Computed values

* Cu diffusion along the Σ7(321)[-111] STGB in fcc Au: RPBE (remark: the same calculation in r2SCAN missed its lab check) energy change on segregation from the lowest-energy site in bulk Au (negative if energetically favourable) -0.06 eV